DFT results

1. HCl/Si(100) at a coverage of 1.7 HCl per nm², starting from the clean p(2×2) buckled-dimer surface, removal of one surface atom as SiCl(g), 1.18 nm² slab cell: HSE06//r2SCAN+rVV10 (remark: not checked against measurements; an upper bound) lowest-energy removal cost among the sites examined, any ligands taken off the surface 5.94 eV